AbC AcB-stacked ZrSSe on HfSe2, with ZrSSe ordered S-Zr-Se from the bottom, sites lettered from the bottom, anions in capitals, strained to a common lattice
functional: optB86b-vdW
remark: not checked against measurements
electrostatic potential step (vacuum above minus below): -3.4 mV
interlayer shear mode of rigid layers: 12.7 cm-1
interlayer breathing mode of rigid layers: 30.5 cm-1

H loss from adsorbed Ni(CH2CHCH2)2 to give Ni(CH2CHCH2)(CH2CHCH)* and H* on the Al/Ni termination of NiAl(110) after preadsorption of 5.3 C2H5/nm², 0.94 nm² cell
functional: optB88-vdW//rev-vdW-DF2
remark: the same calculation in rev-vdW-DF2 missed its lab check on clean surfaces' barriers; the layer has a lower arrangement that the search missed; the layer rearranges into a higher form than its reference, and a lower one may exist; it binds differently on the clean surface
energy of the transition state less that on the clean surface, both relative to the gas: 1.46 eV

interstitial Sn impurity in hydrogenated silicon carbonitride dielectric (amorphous SiCN:H, [H] = 21 at.%), charge 0, mean over cells' lowest sites
functional: r2SCAN
remark: the glass is a bond-switching model; the guest binds to a flaw of the glass in some cells
Bader charge of Sn: 0.99 e
net spin moment: 0.0 μB

C_O + H near the a-Al2O3/bixbyite-In2O3(001) interface, 2.5 Å into the bixbyite In2O3 from interface 1
functional: HSE06
remark: one site in one model; a metastable level; includes a wider rearrangement of the stack; this method missed its lab check
transition level above valence band of bixbyite In2O3 (+2/+1): 2.20 eV

the gas-phase protolysis SiF(NH2)3 + NH3 → Si(NH2)4 + HF
functional: ωB97X-D3(BJ)
reaction entropy at 298 K and 1 bar: -26.5 J/(mol K)
zero-point contribution to the reaction enthalpy: -2.1 kJ/mol

zinc-blende ZnSe in F-43m, Cu on Zn's site, net spin 1 μB at charge 0 and 0 μB at charge -1
functional: HSE06
mass-weighted displacement ΔQ between the charge states (0/-1): 2.58 amu^½ Å
largest displacement of an atom between the charge states (0/-1): 0.10 Å

layered hexagonal (held flat) AlN with B on 16.7% of the cation sites and Lu on 16.7% of the cation sites, stress-free, one quasi-random Al32B8Lu8N48 cell
functional: r²SCAN+rVV10
mean Bader charge of Al: 2.50 e
mean Bader charge of B: 2.24 e
mean Bader charge of Lu: 1.95 e
mean Bader charge of N: -2.37 e

wurtzite ZnO in #186, vacancy–sodium complex (Vac_O–Na_Zn), net spin 0 μB at charge +1 and 1 μB at charge 0
functional: HISS
remark: one charge is never the lowest (negative U); from an extrapolated curve; such values missed their lab check
relaxation energy (charge 0, from the geometry of charge +1): 1.17 eV
Huang Rhys factor (charge 0, from the geometry of charge +1): 61

V_In close to the interface of HfO2 and In-terminated InAs(001), 1.0 Å into the InAs from interface 2, the lower cation-terminated (001) face of InAs against HfO2, at a site bonded to 2 As + 2 O
functional: HSE06
remark: one site in one model; one charge is only metastable; the defect moves or rebonds away from this site; this method missed its lab check
vertical level above valence band of InAs (charge +2 to +3): -0.06 eV
relaxation energy after the vertical transition (charge +2 to +3): 0.60 eV
mass-weighted displacement ΔQ between the charge states (+3/+2): 8.9 amu^½ Å

a-In-Zn-O (cation ratio In:Zn = 2:1), In atom (bonded to 5 O; to 6 O without the defect; 2.61 Å from the defect) at two interstitial H from a split H2 (charge 0; as one H on metal and a hydroxyl; the metals nearest to either H are Zn at 1.8 Å, In at 2.0 Å, Zn at 2.5 Å, In at 2.6 Å and In at 2.6 Å)
functional: r2SCAN
remark: not checked against measurements; a learned potential made the glass; with the core hole its sign may differ
initial-state In 1s binding-energy shift (relative to its element's mean in the defect-free film): 0.40 eV
initial-state In 1s binding-energy shift (relative to the same atom without the defect): 0.30 eV

amorphous SiO2 with 4.1 OH per nm², reaction O-H* + O-Mn(EtCp)* → (O)2Mn* + EtCpH (later ligand exchange; following O-H* + Mn(EtCp)2 → O-Mn(EtCp)* + EtCpH; the grafted Mn is bonded to one O and one OH of the surface), 1.45 nm² cell
functional: r²SCAN+rVV10
remark: one patch of a glass that a learned potential made; the reference surface isn't in its lowest form
zero-point correction to the activation barrier (from the start of the path): -0.12 eV

amorphous In-Ga-Zn-O (In:Ga:Zn = 3:1:2), In atom (bonded to 5 O; 3.41 Å from the defect) at interstitial H (charge +1; as a hydroxyl; nearest metals In at 2.5 Å, Ga at 2.5 Å, In at 2.6 Å, In at 2.7 Å and Zn at 2.8 Å)
functional: HSE06 on r²SCAN geometries
remark: such values missed their lab check, which had only other elements; a learned potential made the glass
quadrupole coupling C_Q of ¹¹⁵In: 218 MHz